* SiH₃I (space group P2₁/c, #14): r2SCAN+rVV10 Pugh's ratio B/G 2.00, longitudinal elastic wave velocity (v_l) 2.18 km s⁻¹, transverse elastic wave velocity v_t 1.19 km s⁻¹, average acoustic velocity 1.33 km s⁻¹, θ_D 149 K, minimum phonon thermal conductivity 0.36 W/m-K
* antiperovskite MgCo₃C: r2SCAN wavelength at the reflectance minimum 520 nm, reflectivity at the dip 50 %